Simulation summary

the Cu-Al compound Cu4Al in P213, cubic (after r2SCAN structural relaxation) was studied in PBEsol + Boltzmann transport with a constant relaxation time (remark: the same calculation in r2SCAN missed its lab check on Hall coefficients for a constant mean free path; the mean Hall coefficient's sign depends on the scattering that is assumed), where its ordinary low-field Hall coefficient RH at 295 K (negative for electrons) equals -1.59 ×10⁻¹⁰ m³/C.
gaseous CoOI (name: iodooxocobalt) was studied in binary-encounter-Bethe (BEB) theory on Hartree-Fock orbitals with an ωB97M-V threshold (remark: not checked against measurements; its ionization threshold is unsure; Hartree-Fock's electronic state may differ from DFT's), where its peak electron-impact TICS equals 9.16 Å² and its incident electron energy at maximum ionization cross section equals 66 eV.
Within HISS, an N vacancy with added H near the Si3N4/Si(001) interface (0.1 Å from interface 1 on the Si side) (remark: one site in one model; not checked against measurements) is found to have a H binding energy with respect to the isolated atom, Fermi energy at the valence-band edge of Si (positive if binding is favourable) of 3.12 eV.
Migration of the Ru interstitial in tungsten mononitride in Pm-3m, cubic was studied in HSE06 on r²SCAN geometries (remark: not checked against measurements; a lower path may be missing; a hybrid on so coarse a k-mesh is unreliable in a metal), where its migration barrier in all three dimensions equals 5.68 eV.